First-principles data

MoOBr3 adsorbate on the mixed molybdenum/nitrogen termination of beta-Mo2N(001) by rev-vdW-DF2 -> zero-point energy change on adsorption 0.03 eV, net Bader charge on the adsorbate -1.27 e, work function change on adsorption (one adsorbate per 1.08 nm²) 0.34 eV, highest harmonic wavenumber of the adsorbate 686 cm-1
non-crystalline SiCN hydrogenated to 21 at.% H (cell formula Si46N32C26H28), one NH3 molecule, passing through a ring of 11 Si, 5 C and 6 N at one periodic cell's bottleneck, centred 1.79 Å from the nearest atom of the undisturbed structure, closest contact 1.85 Å between H of the gas and N of the glass by transition-state theory on r2SCAN+rVV10 (remark: not checked against measurements; the glass is a bond-switching model; may hold only below about 10^0 Pa; for the intact gas, which may also react with the glass; uncertain by an order of magnitude or more; a real film may be far more permeable) -> log10 of the permeability in mol/(m s Pa) (that cell's, dilute gas, 25 °C) -23.4